Computed values

Compound  Space group  Case  Method  Remark  Result
Sc7AlN8  C2/m  -  DFT (r2SCAN)  -  conduction-band effective mass 0.28 m₀
rhombohedral ordered KTa0.5Nb0.5O3  R3m  (0001)-plane biaxial strain: -0.75%  DFT-LDA  doubtful  harmonic average of the effective mass of holes over crystal directions 1.393 m₀